PBEsol on HSE06 geometries run on SiO2/4H-SiC(11-20) interface, Si vacancy (charge -2; 0.7 Å into the 4H-SiC from the interface; nearest its centre are C at 0.7 Å, Si at 1.3 Å and C at 1.7 Å) in a stack (remark: atoms' shifts narrowly missed their lab check; one small model of the interface; atoms move off their sites; not converged with the cell's size) finished: C 1s ΔBE due to the defect (initial state, single atom, r = 0.7 Å from the defect centre) = -0.58 eV, Si 2p ΔBE due to the defect (initial state, single atom, r = 1.3 Å from the defect centre) = -0.64 eV, C 1s ΔBE due to the defect (initial state, single atom, r = 1.7 Å from the defect centre) = 0.07 eV, C 1s ΔBE due to the defect (initial state, single atom, r = 1.8 Å from the defect centre) = -0.09 eV, O 1s ΔBE due to the defect (initial state, single atom, r = 2.1 Å from the defect centre) = -1.10 eV, defect-induced chemical shift of the oxygen 1s binding energy (initial state, one atom, lower-valued of 2 environments at 2.6 Å from the defect centre) = -1.38 eV
r²SCAN + harmonic transition-state theory run on V_O near the interfaces of SiO2 on polar-terminated GaN, 1.1 Å into the amorphous SiO2 from interface 2, the N face, (000-1), of GaN against SiO2, total charge 0, reaction: Si-Si + H2 → Si-H + H-Si (remark: one path at one site in one model; only H's modes are counted; no tunnelling; not checked against measurements) finished: factor by which the forward reaction is faster with hydrogen than with deuterium at 125 °C = 1.7, factor by which the forward reaction is faster with hydrogen than with deuterium at 400 °C = 1.9, k_r,H/k_r,D at 125 °C = 3.0, k_r,H/k_r,D at 400 °C = 2.1
LAK with a full core hole on r²SCAN geometries run on amorphous indium gallium zinc oxide with an atomic ratio of In:Ga:Zn = 1:4:1, O atom (neighbours Ga at 1.84 Å (which has 4 O), Ga at 1.86 Å (4 O), Zn at 2.01 Å (4 O); 2.18 Å from the defect) at an O vacancy (charge +2; the missing O was bonded to 2 Ga and 1 Zn; nearest metals Ga at 2.0 Å, Ga at 2.3 Å, Ga at 2.6 Å, Zn at 2.7 Å and In at 3.4 Å) (remark: such values missed their lab check; a learned potential made the glass; includes a lasting rearrangement of the glass) finished: defect-induced shift of the same atom's O K-edge onset = -0.48 eV, O K-edge XANES centroid shift (same atom, with defect minus without) = -0.32 eV
r²SCAN+rVV10 run on a single Pt adatom on Si(111), with one Cl on each top Si atom (remark: the saddle lies beneath the surface) finished: shortest interatomic distance to Si at the top of the lowest hopping barrier = 2.35 Å, height above the topmost atom of the clean surface at the saddle point of the lowest-barrier hop = -3.26 Å, absolute value of the Hirshfeld-projected spin moment on the adatom, easiest-hop TS = 0.00 μB
rev-vdW-DF2 run on hydroxylated α-Al2O3(0001) with a bridging OH density of 15.3 nm⁻², band of the antisymmetric deformation of CH3 bonded to Al (10 modes per cell) at the reacting site after the step O-SiMe3* + Al2Me6 → O-Al2Me5* + SiMe4 (earlier: SiMe3(NMe2) binds at O-H and loses NMe2 as HNMe2), cell covering 1.4 square nanometres (remark: not checked against measurements; the product may have lower forms) finished: surface-normal component of the infrared intensity per cell = 6.9 km/mol
HSE06 on r²SCAN geometries run on amorphous indium gallium zinc oxide with an atomic ratio of In:Ga:Zn = 1:1:2, O atom (bonded to 2 In and 2 Zn; 2.84 Å from the defect) at interstitial H (charge -1; as a hydroxyl; nearest metals Zn at 2.5 Å, Zn at 2.5 Å, Zn at 2.7 Å, Ga at 2.8 Å and In at 3.1 Å) (remark: such values missed their lab check; a learned potential made the glass; it may ionize in a larger cell; metals trap two of the electrons, and in HSE06 such forms are almost never as stable as charge +1; includes a lasting rearrangement of the glass; the sign means little, as η is near 1) finished: ¹⁷O quadrupole coupling constant (C_Q) = -1.82 MHz
GGA-PBEsol run on GaN(10-10), with one NH2 on each top Ga and one H on each top N, band of the symmetric Si-C stretch of CH3 bonded to Si (one mode per cell) at the reacting site after the step N-H* + SiMe3(NMe2) → N-SiMe3* + HNMe2, 1.0 nm² cell (remark: another conformer than in r2SCAN+rVV10; the product may have lower forms) finished: average bond length for the stretching mode = 1.880 Å
HSE run on diamond (C), Si_C–B_C, q = 0, S = 1/2, approximately C_3v symmetry finished: spin population summed over all B atoms = 0.31 electrons, spin population summed over all C atoms = 0.50 electrons, spin population summed over all Si atoms = 0.19 electrons
HSE06 ΔSCF on r²SCAN+rVV10 geometries run on TiO2(110) (rutile, clean surface), Mo atom (in ClMoO2; bonded to 2 O and Cl, and to O of the surface) of reacted MoO2Cl2 (split into ClMoO2 (on O and Ti) and Cl (on Ti)), adsorbed at a surface density of 0.87 × 10¹⁴ per cm² (remark: its lab check passed, but had no case like this; its calibration, in a metal, may not carry over; other products may be lower; less sure, as electrons probably drifted into a level that the hole pulls down; functionals disagree widely; less sure for a transition metal in a compound) finished: Mo 3d5/2 core ionization energy (relative to the vacuum level of the surface with no adsorbate, calibrated using one experimental peak) = 239.29 eV
r²SCAN+rVV10 run on a-SiC:H (42 at.% H, Si40C44H60), reaction Si-H + CH3OH → Si-OCH3 + H2 of one molecule with one Si-H bond, one 1.49 Å bond chosen for a low-energy saddle point, first coordination shell 1 H + 3 C around the attacked Si and 1 Si around the leaving H (remark: barely checked against measurements; the glass is a bond-switching model; probably about 0.2 eV too low, to judge by coupled cluster on molecules) finished: energy of the activated complex relative to the free gas and the bare glass = 1.08 eV, barrier height from the molecule's lowest-energy configuration adjacent to the bond = 1.52 eV
PBEsol on HSE06 geometries run on monoclinic Ga2O3, Si_Ga–Be_Ga, charge +1, spin 1/2, on the Ga site with 4 O at a mean 1.84 Å and the Ga site with 4 O at a mean 1.84 Å, about Cs symmetry, nucleus: Ga with 6 O at 1.90 to 2.06 Å, 2.06 Å from the atom with the most spin, mean of 2 alike (remark: the isotropic part lacks core polarization) finished: ⁶⁹Ga isotropic hyperfine coupling = -61.3 MHz, Ga-69 dipolar hyperfine constant A_dip (A∥ = A_iso + 2A_dip) = -0.83 MHz
r²SCAN+rVV10 run on (100)-oriented t-ZrO2 (P42/nmc) between two iridium (110) electrodes shorted together, 8 cation planes thick, clamped to the polar phase's lattice, pseudocubic indices, fourfold axis in the plane along the polar phase's long axis, fcc Ir strained to fit the film, abrupt single-domain model, at the narrower of its two interfaces (remark: not checked against measurements; the film reconstructed here) finished: number of contacts per unit area between film O and electrode Ir atoms = 7.5 per nm², minimum distance between O in the film and Ir in the electrode = 1.99 Å, average O(film)–Ir(electrode) contact distance = 2.02 Å, number of contacts per unit area between film Zr and electrode Ir atoms = 18.8 per nm², minimum distance between Zr in the film and Ir in the electrode = 2.86 Å, average Zr(film)–Ir(electrode) contact distance = 3.24 Å
GGA-PBEsol run on polar orthorhombic (Pca21) ZrO2 with Eu on 6.25% of the cation sites and compensating vacancies on 1.56% of the O sites, stress-free, one quasi-random Zr30Eu2O63 cell, uniform polarization reversal with the polar and spacer layers swapping roles (remark: the same calculation in r2SCAN+rVV10 missed its lab check; real films switch at far lower fields) finished: homogeneous-switching coercive field from the path's steepest slope, forward = 4.8 MV/cm, intrinsic switching field from the maximum slope of the energy path, backward = 4.8 MV/cm
RPBE//r²SCAN+rVV10 run on clean AlN(11-20) surface, neutral S atom on N's site, calculated in a cell of 1.07 square nanometers (remark: r2SCAN+rVV10 missed its lab check; the reference has a trapped carrier, so it depends on that one's depth) finished: energy change on moving the atom from the fifth atomic layer to the outermost layer, negative if favourable = -3.05 eV, segregation energy from the fifth atomic layer to the second atomic layer (negative if favourable) = -1.32 eV, energy change on moving the atom from the fifth to the third atomic layer, negative if favourable = -0.69 eV, segregation energy from the fifth atomic layer to the fourth atomic layer (negative if favourable) = -0.25 eV
HSE06 on r²SCAN geometries run on amorphous indium gallium zinc oxide with an atomic ratio of In:Ga:Zn = 1:3:2, O atom (bonded to 1 In and 2 Ga; to 1 In, 1 Ga and 1 Zn without the defect; 3.33 Å from the defect) at an O vacancy (charge +2; the missing O was bonded to 1 In, 2 Ga and 1 Zn; nearest metals In at 2.0 Å, Ga at 2.3 Å, Zn at 2.4 Å, Ga at 2.4 Å and In at 2.7 Å) (remark: such values missed their lab check; a learned potential made the glass; includes a lasting rearrangement of the glass) finished: ¹⁷O quadrupole coupling constant (C_Q) = 4.27 MHz
HSE06-D3(BJ)//r²SCAN+rVV10 run on β-Si3N4(0001) with surface group densities of 6.0 nm⁻² for NH2 and 6.0 nm⁻² for NH, etch step (*N)2(*NH)Ti(NH2) + HF(g) → (*N)2(*NH)TiF + NH3(g) (HF replacing NH2; Ti in place of the reacting Si atom), computational cell spanning 1.50 nm² in the surface plane finished: theoretical gap between the highest occupied and lowest unoccupied levels of the thin slab before reaction, including surface states = 4.12 eV, E_HOMO (slab, before reaction, vs. vacuum) = -4.87 eV, energy of the lowest unoccupied state of the initial slab, referenced to vacuum = -0.75 eV, theoretical thin-slab E_gap incl. surface states after reaction and desorption of any volatile product = 4.07 eV, highest occupied energy level of the slab relative to vacuum after the reaction step and removal of any gaseous product = -5.12 eV, E_LUMO of the reacted slab (E_vac = 0, any gas product removed) = -1.05 eV
HSE06-D3//r²SCAN+rVV10 run on WF6 adsorbed on bare Ge(111), with adatoms and rest atoms (2×2), coverage 0.60 per nm², intact (remark: the same calculation in r2SCAN+rVV10 missed its lab check) finished: adsorbate binding energy E_b (more negative = stronger binding) = -0.71 eV
PBEsol on HSE06 geometries run on wurtzite AlN (space group P63mc), B on Al's site next to Ga on Al's site, charge +1, spin 1/2, about C1 symmetry finished: spin population summed over all Al atoms = 0.03 electrons, spin population summed over all B atoms = 0.00 electrons, spin population summed over all Ga atoms = 0.00 electrons, spin population summed over all N atoms = 0.97 electrons
r²SCAN on r²SCAN+rVV10 geometries run on a free-standing (111) film of 6 cation layers cut from monoclinic (P21/c) ZrO2, bare, doped with 1 Ge for Zr per 49 Å² cell, dopants in the middle layers (remark: not checked against measurements) finished: Ge doping energy ΔE with uptake of GeO2 (rutile) and release of ZrO2 (monoclinic) = 1.086 eV per Ge, absolute value of the change in the vacuum potential jump on dopant incorporation = 0.21 eV
DD-PBE0 on HSE06 geometries run on Mg1 O1 (space group Fm-3m, cubic), N_O–Ga_Mg, charge -1, spin 1/2, about C4v symmetry, nucleus: O with 5 Mg at 2.02 to 2.11 Å and 1 Ga at 2.22 Å, 2.22 Å from the atom with the most spin, mean of 4 alike (remark: this charge is never the stable one) finished: isotropic hyperfine interaction with the oxygen-17 nucleus = -104 MHz, ¹⁷O dipolar hyperfine coupling T (A∥ = a_iso + 2T) = -9.20 MHz, ¹⁷O quadrupole coupling constant = -0.48 MHz, net unpaired spin inside the atomic Voronoi polyhedron = 0.066 electrons
PBEsol on r²SCAN geometries run on Co1 Si2 (space group Fm-3m, cubic), iridium impurity atoms dissolved, Δμ_i ≤ 0 and vacancy E_f ≥ 0 as the only bounds on the rich limits, no limits from other compounds (remark: not checked against measurements) finished: equilibrium activation energy for diffusion by the interstitial mechanism, relative to its most stable site (Co-rich limit) = 2.99 eV, equilibrium activation energy for diffusion by the interstitial mechanism, relative to its most stable site (Si-rich limit) = 3.76 eV
rev-vdW-DF2 run on HCOOH(ads) → CHOH(ads) + O(ads) on Mo(110) at a CO precoverage of 10.7 nm⁻², 1.12 nm² of surface per periodic cell (remark: not checked against measurements) finished: Δ_rE for separately adsorbed species = -0.55 eV
harmonic transition-state theory on RPBE//rev-vdW-DF2 run on loss of one H atom from adsorbed CH3CH2CH2 to the Ir(100) surface, leaving CH3CH2CH* and H* finished: lg(k_fwd/s⁻¹) at 200 °C = 11.7, lg(k_fwd/s⁻¹) at 300 °C = 12.0, lg(k_fwd/s⁻¹) at 400 °C = 12.1, log10 of the reverse reaction rate per site in s⁻¹ at unit coverages and 300 °C = 7.9
G0W0@ωB97X-D3(BJ)//ωB97X-D3(BJ) run on gaseous SbH2Ph, name: dihydrido(phenyl)antimony finished: binding energy of occupied level 1, counted from the highest, with levels of like energy grouped = 9.3 eV
r²SCAN run on amorphous indium gallium zinc oxide with an atomic ratio of In:Ga:Zn = 2:3:1, O atom (bonded to 1 In and 2 Ga; 2.72 Å from the defect) at an O vacancy with one H 2.0 Å away (charge -1; as H on metal; the missing O was bonded to 1 In and 2 Ga; the metals nearest to the vacant site are In at 1.5 Å, Ga at 2.0 Å, Ga at 2.6 Å, Zn at 3.3 Å and Ga at 3.4 Å) (remark: such values missed their lab check; a learned potential made the glass; it may ionize in a larger cell; metals trap two of the electrons, and in HSE06 such forms are almost never as stable as charge +1) finished: ¹⁷O quadrupole coupling constant (C_Q) = 4.72 MHz, asymmetry parameter η of the electric field gradient tensor = 0.68
r²SCAN+rVV10//rev-vdW-DF2 run on HCOOH* on CO-precovered Rh(211), 9.4 CO nm⁻², 1.07 nm² of surface per periodic cell (remark: the same calculation in rev-vdW-DF2 missed its lab check on clean surfaces; the slab's lower magnetic state isn't used) finished: adsorption energy ΔE_ads (exothermic negative) = -1.02 eV, change in adsorption energy relative to the clean surface (positive = weaker binding) = 0.17 eV
optB88-vdW//rev-vdW-DF2 run on the reaction Ti(N(CH3)2)2Cl2* → Ti(N(CH3)2)2Cl* + Cl* on Si-terminated C54-TiSi2(111) precovered with 8.8 Si per nm², 1.36 nm² cell (remark: the same calculation in rev-vdW-DF2 missed its lab check on clean surfaces' barriers; DFT didn't follow the whole path; it binds differently on the clean surface) finished: coverage-induced shift of the transition-state energy from its clean-surface value, both relative to the gas phase = 0.48 eV
GGA-PBEsol run on α-cristobalite SiO2(101) with a single-silanol density of 4.9 nm⁻², band of the bend of OH bonded to Si (mixed with the Si-O stretch of OH bonded to Si; motion of the slab's own bonds; 2 modes per cell) at the reacting site before the step O-H* + SiMe2(NMe2)2 → O-SiMe2(NMe2)* + HNMe2, cell covering 1.6 square nanometres (remark: such values missed their lab check in r2SCAN+rVV10) finished: intensity-weighted band center in the harmonic approximation = 991 cm-1
ωB97X-D3(BJ) run on homogeneous gas reaction in which Al(CH3)2Cl and BCl3 swap ligands to yield Al(CH3)Cl2 and BCl2CH3 finished: reaction entropy change ΔS at 298 K and a pressure of 1 bar = 6.0 J/(mol K), ZPE contribution to the enthalpy of reaction = 4.5 kJ/mol
transition-state theory on r²SCAN+rVV10 run on one O atom on free-standing graphene with a six-atom hole (one ring) whose 6 rim atoms each carry one F (remark: not checked against measurements; only between two bound sites, not for getting free; rough, by a factor of ten or more; no tunnelling) finished: log₁₀ of the rate in s⁻¹ of crossing the membrane's permeation barrier from the landing site (T = 25 °C) = -6.8, log10 A in s⁻¹, penetration from the landing site, 25 °C = 12.8, log₁₀ of the rate in s⁻¹ of crossing the membrane's permeation barrier from the landing site (T = 400 °C) = 4.2, log10 A in s⁻¹, penetration from the landing site, 400 °C = 12.9
r²SCAN run on interstitially incorporated Ti in amorphous Si2N2O, energetically preferred site of each cell, arithmetic mean over cells (remark: not checked against measurements; a learned potential made the glass; the guest binds to a flaw of the glass in some cells) finished: (+2/+1) double donor level above the valence band = 0.82 eV, (+1/0) donor level above the valence band = 2.23 eV
LC-ωPBE-D3(BJ)/SMD//B3LYP-D4 run on process HOCl + GeH(SiH3)3 → HCl + Ge(OH)(SiH3)3 in the aqueous phase, 1 M in pure H2O, no dissociation, no explicit solvent waters (remark: checked against only a few measurements) finished: G(products) − G(reactants) at 25 °C = -259.4 kJ/mol